{"compound": "Al(CH3)BrCl adsorbed on Al-terminated D023-ZrAl3(110)", "method": "detailed balance with unit sticking on RPBE//rev-vdW-DF2", "remark": "the same calculation in rev-vdW-DF2 missed its lab check on binding energies", "log10 of the desorption rate constant in s⁻¹ (200 °C)": 5.8, "log10 of the desorption rate constant in s⁻¹ (300 °C)": 7.8, "log10 of the desorption rate constant in s⁻¹ (400 °C)": 9.1}
{"compound": "CH3CCH adsorbed on Al/Cu-terminated η2-CuAl (001) (b < c < a axis convention)", "method": "detailed balance with unit sticking on RPBE//rev-vdW-DF2", "remark": "the same calculation in rev-vdW-DF2 missed its lab check on binding energies", "log10 of the desorption rate constant in s⁻¹ (200 °C)": 3.3, "log10 of the desorption rate constant in s⁻¹ (300 °C)": 5.7, "log10 of the desorption rate constant in s⁻¹ (400 °C)": 7.3}
{"compound": "AlH2[MeC(NMe)2] on RuAl(110) with Al/Ru termination", "system": "Me-amd: N,N'-dimethylacetamidinate", "method": "detailed balance with unit sticking on RPBE//rev-vdW-DF2", "remark": "the same calculation in rev-vdW-DF2 missed its lab check on binding energies", "log10 of the desorption rate constant in s⁻¹ (200 °C)": -14.7, "log10 of the desorption rate constant in s⁻¹ (300 °C)": -9.2, "log10 of the desorption rate constant in s⁻¹ (400 °C)": -5.4}
{"compound": "CH3CHCH2 adsorbed on the (110) facet of Mo5Si3 with Si as the terminating layer", "method": "detailed balance with unit sticking on RPBE//rev-vdW-DF2", "remark": "the same calculation in rev-vdW-DF2 missed its lab check on binding energies", "log10 of the desorption rate constant in s⁻¹ (200 °C)": 11.0, "log10 of the desorption rate constant in s⁻¹ (300 °C)": 12.2, "log10 of the desorption rate constant in s⁻¹ (400 °C)": 12.9}
{"compound": "Al(CH3)Cl2 adsorbed on the (10-11) facet of Ni2Al3 with Al as the terminating layer", "method": "detailed balance with unit sticking on optB88-vdW//rev-vdW-DF2", "remark": "the same calculation in rev-vdW-DF2 missed its lab check on binding energies", "log10 of the desorption rate constant in s⁻¹ (200 °C)": -8.3, "log10 of the desorption rate constant in s⁻¹ (300 °C)": -3.9, "log10 of the desorption rate constant in s⁻¹ (400 °C)": -0.9}
{"compound": "CH2CCHNCH2 adsorbate on Al/Cu-terminated θ-phase CuAl2(101)", "method": "detailed balance with unit sticking on r2SCAN+rVV10//rev-vdW-DF2", "remark": "the same calculation in rev-vdW-DF2 missed its lab check on binding energies", "log10 of the desorption rate constant in s⁻¹ (200 °C)": -11.4, "log10 of the desorption rate constant in s⁻¹ (300 °C)": -6.0, "log10 of the desorption rate constant in s⁻¹ (400 °C)": -2.2}